[CCSD(T)//PBE0-D3(BJ)] gas-phase reaction Zr(MeCp)2Me(OMe) + H2O → Zr(MeCp)Me(OH)(OMe) + MeCpH (remark: not checked against measurements; the barrier from the reactants' complex may be much higher): apparent enthalpy barrier of the single step at 298 K, relative to infinitely separated reactants = 95.2 kJ mol⁻¹
[RPBE//rev-vdW-DF2] cyclic CCCCHCHCH adsorbed on the Rh(211) surface (remark: the same calculation in rev-vdW-DF2 missed its lab check): E_form using CH₄ gas and H₂ gas as references = 8.04 eV
[a collision-limit estimate on PBE0-D3(BJ)] the gas-phase reaction TiCp2(NMe2)2 → TiCp2(NMe2) + NMe2 (remark: not checked against measurements): upper-limit estimate of log10(k∞ / s⁻¹) at T = 200 °C = 2.4, upper-limit estimate of log10(k∞ / s⁻¹) at T = 300 °C = 5.5, upper-limit estimate of log10(k∞ / s⁻¹) at T = 400 °C = 7.6
[rev-vdW-DF2] CCN_ad → C2_ad + N_ad on δ-Ni₂Si (100) (Ni-terminated, axes b < a < c) (remark: this method missed its lab check): Ea from the adsorbed reactant = 1.76 eV
[r2SCAN] lithium and vanadium co-doped zinc blende AlN, 16.7 at.% Li and 16.7 at.% V on the cation sublattice, zero pressure, one Al₃₂Li₈V₈N₄₈ SQS (remark: the same calculation in HSE06 missed its lab check; an electronic state is unsure): calculated E_gap (counting any defect levels) = 0.2 eV
[r²SCAN-D4/SMD//B3LYP-D4] aqueous-phase scission of the Si-O linkage by H₂PO₄⁻ in the Si(OSiH₃)₂(CH₃)-OSiH₃ cluster representing an organosilicate low-κ dielectric, 3 additional explicit water molecules, 1 M etchant, associative mechanism (remark: this method missed its lab check): G(reactant complex) − G(separated reactants) at 25 °C = 24.0 kJ mol⁻¹, first transition-state free energy referenced to the reactants at infinite separation (silicon–oxygen bond formation, 25 °C) = 66.5 kJ mol⁻¹, G_rel of the intermediate (adduct, 25 °C, separated reactants as reference) = 55.6 kJ mol⁻¹, Gibbs free energy of TS2 (Si–O bond cleavage with H transfer) relative to the separated reactants at 25 °C = 69.0 kJ mol⁻¹, relative free energy of the product complex (PC) at 25 °C, with the sum of the isolated reactants set to zero = 18.3 kJ mol⁻¹
[r2SCAN] Hf₀.₅Zr₀.₅O₂:Ce (12.5 cat%) in the monoclinic P21/c phase, εxx = εyy = +2% referred to the polar phase's (001) plane, this phase's own lowest-energy orientation, one SQS realization, Hf₁₄Zr₁₄Ce₄O₆₄ (remark: not checked against measurements): one third of the trace of the static dielectric tensor at fixed strain = 20.8, εr,⊥ (static, clamped), long axis and twofold axis in the film's plane = 23.4, average high-frequency dielectric constant ε∞ = 4.93, lowest eigenvalue of the clamped static dielectric tensor = 18.0, intermediate principal component of the static permittivity tensor (clamped) = 21.1, highest principal static relative permittivity at constant strain = 23.4
[ωB97M-V/SMD//B3LYP-D4] transition state 1 of the Si(OSiH₃)(OH)₂-OSiH₃ + H₂F₃⁻ reaction in water (Si–O scission, cluster model of SiO₂), 3 further explicit waters, etchant at 1 mol/L, associative path; at this point: Si-F forms: Wiberg bond index of the Si–O bond to the leaving group = 0.61, q_IAO(central Si) = 1.89 e, partial charge on the leaving oxygen from intrinsic atomic orbital analysis = -1.01 e, WBI of the forming Si–F bond = 0.22
[HISS] SiO₂ on pseudomorphic Si₀.₇₅Ge₀.₂₅(001) with the in-plane lattice constant of Si, Si dangling bond (backed by two Si and one Ge, a centre of the Pb family) near the interface, 0.9 Å into the Si0.75Ge0.25 from interface 1, total charge +1, reaction: Si-H → bare Si + H in a nearby bond (remark: one path at one site in one model; the products have a lower arrangement; the same calculation in HSE06 missed its lab check): energy of the final state relative to the neutral passivated site alone and a hole at the valence edge of Si0.75Ge0.25 = 1.95 eV
[ωB97X-D3(BJ)] the transition state of the gas-phase protolysis SiCl(CH3)3 + HCOOH → SiCl(CH3)2(OCHO) + CH4, singlet path: imaginary-mode wavenumber (magnitude) = 1143 cm^-1, overall charge on the first reactant's atoms by Hirshfeld (stockholder) partitioning = 0.04 e
[binary-encounter-Bethe (BEB) theory on Hartree-Fock orbitals with an ωB97M-V threshold] gaseous SnF4(thf), name: tetrafluoro(tetrahydrofuran)tin (remark: not checked against measurements): total ionization cross section at an incident electron energy of 100 eV = 16.3 Å², total ionization cross section at an incident electron energy of 200 eV = 14.2 Å², total ionization cross section at an incident electron energy of 500 eV = 9.02 Å², total ionization cross section at an incident electron energy of 1000 eV = 5.64 Å²
[r²SCAN + spin-orbit coupling + Boltzmann transport with a constant relaxation time] MoIr3 (P63/mmc), r2SCAN structure (remark: the same calculation in r2SCAN missed its lab check on Hall coefficients for a constant mean free path; a component's sign depends on the scattering that is assumed): initial slope dρ_H/dB of the ordinary Hall resistivity for B ∥ a at 295 K (negative if electron-like) = 1.61 ×10⁻¹⁰ m³/C, ordinary weak-field Hall coefficient at 295 K with the field along the c axis (negative for electron-like carriers) = 4.00 ×10⁻¹⁰ m³/C, direction-averaged ordinary low-field Hall coefficient RH at 295 K (negative for electrons) = 2.41 ×10⁻¹⁰ m³/C